dried a-SiO2 with strained, exposed Si atoms and 1.4 free OH groups per nm², C atom (in C2H5; bonded to 3 H and C) of reacted GaEt3 (split into C4H10Ga (on O) and C2H5 (on Si)), at a coverage of 0.69/nm² | PBEsol ΔSCF on r2SCAN+rVV10 geometries (remark: its lab check passed, but had no case like this; one small patch, and a learned potential made the glass; the surface is metastable, as it has a lower form; other products may be lower) | E_B(C 1s) (adsorbate-free surface E_vac = 0, calibrated to one experimental line): 290.87 eV
gas-phase reaction CH2CHCHO → CH2CHCO + H | r2SCAN-D4//PBE0-D3(BJ) | Δ_rH(298 K): 341.5 kJ mol⁻¹
bare Ge(100), with buckled dimers (p(2×2)), N atom (in F2N; bonded to 2 F, and to Ge of the surface) of reacted NF3 (split into F2N (on Ge) and F (on Ge)), coverage 0.78 per nm² | r2SCAN+rVV10 (remark: other products may be lower) | minimum bond distance r_min(N–F): 1.41 Å | length of the longest nitrogen–fluorine bond: 1.43 Å | adsorbate–surface N–Ge bond length: 1.98 Å | vertical distance above the highest heavy atom of the adsorbate-free surface: 1.3 Å
polar orthorhombic (Pca21) HfO2 with Si on 3.12% of the cation sites, stress-free, one quasi-random Hf31SiO64 cell | r2SCAN+rVV10 (remark: not checked against measurements) | bulk modulus K (VRH): 205 GPa | shear modulus G (VRH): 107 GPa
excess oxygen atom in a-TaC, average over simulation cells | r2SCAN meta-GGA (remark: not checked against measurements; the glass itself settled at a site, which makes this unsure; a most stable site has a host atom moved to another place, and a lower one may have been missed; a learned potential made the glass) | zero-point correction to the solution energy at the most stable site (from triplet O2 gas): 0.04 eV | zero-point correction to the activation energy of diffusion: -0.01 eV
added Mo atom in a-W39Si23N38, atom relaxed after insertion at the largest voids, unweighted mean over sites | RPBE on r2SCAN geometries (remark: not checked against measurements; a learned potential made the glass; the glass settled further at some sites) | formation energy with μ_Mo = E(bulk Mo): 0.21 eV
gaseous GeFI⁺, doublet, cation of: fluoroiodogermylene | ωB97X-D3(BJ) | d(Ge–F): 1.713 Å | d(Ge–I): 2.803 Å | ∠F–Ge–I: 87 deg
reaction AlH(SiH3)(g) + e⁻ → AlH(g) + SiH3⁺(g) + 2e⁻ | PBE0-D3(BJ)//ωB97X-D3(BJ) (remark: not checked against measurements) | thermochemical threshold E_th(0 K): 9.90 eV
polar orthorhombic ZrO2 (space group 29) with cation-site Ga at 6.25% and compensating O vacancies on 1.56% of the O sublattice, (001) film, in-plane biaxial strain -1%, a single quasi-random Zr30Ga2O63 configuration | r2SCAN+rVV10 | effective coordination number of gallium: 5.1 | mean bond distance of Ga to its bonded neighbours: 1.962 Å | effective coordination number of zirconium: 6.6 | mean bond distance of Zr to its bonded neighbours: 2.133 Å | effective coordination number of oxygen: 3.3 | mean bond distance of O to its bonded neighbours: 2.122 Å
the gas-phase dissociation CF3CH=CHF → CHFCHCF2 + F, parent molecule: (E)-1,3,3,3-tetrafluoropropene | PBE0-D3(BJ)//ωB97X-D3(BJ) (remark: not checked against measurements) | BDE at 0 K: 4.73 eV
initially bare monoclinic ZrO2(-111), after adsorbing 10.5 HF per nm², 1.33 nm² cell | r2SCAN+rVV10 (remark: a rebuilt layer, which a real surface needn't reach) | vacuum-level shift ΔE_vac from the unmodified surface, with the slab-interior potential as reference: 0.18 eV
RuAl (space group Pm-3m), 1/2[11-1](112) slip | r2SCAN meta-GGA (remark: not checked against measurements) | γ_us (normal relaxation only): 1309 mJ/m² | normalised shear displacement at the peak of the γ-line, out-of-plane relaxation only: 0.56 | τ_max (relaxed only along the normal): 17.68 GPa | γ-surface energy at the full slip vector, atoms relaxed only perpendicular to the slip plane: 1008 mJ/m²
α-PbO2 phase of TiO2 with 1 Ta substituting for Ti and 1 N for O per 16-formula-unit cell, most stable of the configurations tested, unstressed | HSE06 on r2SCAN+rVV10 geometries (remark: the same calculation in r2SCAN+rVV10 missed its lab check; these methods wrongly put other TiO2 phases below rutile; the α-PbO2-type cell's phonons weren't tested) | E_rel (rutile reference): -8.3 meV per formula unit
β-Si3N4 (space group P6_3/m), O–C complex (O_i–C_N), +1 charge state, on the 3-fold coordinated N site (N–Si = 1.73 Å) | r2SCAN meta-GGA | Bader atomic charge at a single Si site (distance to defect centre: 2.1 Å): 3.04 e | Bader atomic charge at a single Si site (distance to defect centre: 2.2 Å): 3.10 e | Bader atomic charge at a single Si site (distance to defect centre: 2.3 Å): 3.03 e | Bader atomic charge at a single N site (distance to defect centre: 2.7 Å): -2.30 e | ⟨q_Bader⟩ over 2 N atoms at 2.8 Å from the defect centre: -2.27 e | ⟨q_Bader⟩ over 3 N atoms at 2.9 Å from the defect centre: -2.29 e
Al (space group Fm-3m), cleavage through a sheet of Se on Al sites in the (111) plane, 3.63 Se per nm² or 1 per 4 primitive cells of the plane, neutral cell, cut between atomic planes 2.30 Å apart | r2SCAN meta-GGA | energy per unit area to pull the two half-crystals rigidly apart by 0.25 Å: 0.089 J/m² | energy per unit area to pull the two half-crystals rigidly apart by 0.45 Å: 0.241 J/m² | energy per unit area to pull the two half-crystals rigidly apart by 0.5 Å: 0.281 J/m² | energy per unit area to pull the two half-crystals rigidly apart by 0.65 Å: 0.401 J/m² | energy per unit area to pull the two half-crystals rigidly apart by 0.9 Å: 0.583 J/m² | energy per unit area to pull the two half-crystals rigidly apart by 1.4 Å: 0.854 J/m²
ScSi (space group Cmcm), randomly distributed Si vacancies, 12% of Si sites, equivalent to 6.2 per 100 total lattice sites | LDA on PBEsol geometries (remark: run without spin, though such a defect may be magnetic) | DOS at E_F: 0.67 states/(eV atom)
gaseous VF4, name: vanadium tetrafluoride | ωB97X-D3(BJ) (remark: a structure keeps a stray imaginary mode) | V partial atomic charge (Hirshfeld): 0.76 e | Hirshfeld net atomic charge on each fluorine: -0.19 e | Hirshfeld atomic spin population of vanadium: 0.90 | unpaired spin population on each fluorine from Hirshfeld analysis: 0.03
an isolated pair of neutral S and Bi atoms, lowest electronic state found, spin-unrestricted | scalar-relativistic r2SCAN | S² expectation value at an internuclear distance of 2.2 Å: 0.76
an O vacancy near the interface of amorphous Al2O3 on amorphous InGaZnO4, 0.2 Å into the amorphous InGaZnO4 from interface 1, at a site bonded to 1 Al + 1 Ga + 1 Zn, Fermi level at the VBM of amorphous InGaZnO4, against O2 molecules | HSE06 hybrid DFT (remark: one site in one model; not checked against measurements) | E_f (q = +1): 1.46 eV | E_f (q = 0): 3.58 eV
single-layer GeS with the SnS-type structure, biaxial strain ε = +2%, relaxation started from a polar configuration | DFT-LDA (remark: not checked against measurements) | E_v vs. top-surface vacuum level: -4.994 eV | CBM energy referenced to the top-surface vacuum level: -3.533 eV
*MoCl4 + *SiI3 → *MoCl3 + *SiClI3 on Si-terminated Mo3Si(110) | r2SCAN+rVV10//rev-vdW-DF2 (remark: the same calculation in rev-vdW-DF2 missed its lab check) | energy barrier measured from the isolated adsorbed reactants: 1.11 eV
gaseous NiCpF, name: (cyclopentadienyl)fluoronickel | ωB97M-V//ωB97X-D3(BJ) (remark: spin-contaminated) | energy of the optimised cation relative to the vertically ionised molecule: -0.25 eV
amorphous In-Ga-Zn oxide (In:Ga:Zn = 1:1:2), hydroxyl's O at interstitial H (charge +1) | HSE06 ΔSCF on r2SCAN geometries (remark: a learned potential made the glass; some sites include a lasting rearrangement of the glass) | 1σ width of the O 1s core-level shift (CLS) distribution for 23 sites: 0.39 eV
GeO2 with an amorphous structure, reaction Ge-O + HF → Ge-F + H-O of one molecule with one Ge-O bond, at one 1.76 Å bond picked as typical, with the attacked Ge bonded to O at 1.75, O at 1.76, O at 1.77 and O at 1.77 Å, and the leaving O to 2 Ge at an angle of 126° to the bond | rev-vdW-DF2 on r2SCAN+rVV10 geometries (remark: the same calculation in r2SCAN+rVV10 missed its lab check on reaction energies; a learned potential made the glass; the attacked bond doesn't fully break) | Δ_rE relative to the infinitely separated molecule and glass, negative if exoergic: -0.11 eV